| formula | symmetry | system | theory | remark | activation barrier for capture of an electron at charge +1, Marcus model [eV] | classical hole-capture energy barrier from the crossing of the configuration-coordinate curves, initial charge 0 [eV] | Marcus barrier for hole capture in charge state 0 [eV] |
|---|---|---|---|---|---|---|---|
| α-quartz SiO2 | P3221 | Hf on Si's site next to interstitial H, net spin 0 μB at charge +1 and 1 μB at charge 0 | DFT (r2SCAN) | one charge is never the lowest (negative U); such barriers missed their lab check, and real ones can be far lower | 0.00 | 1.17 | 1.32 |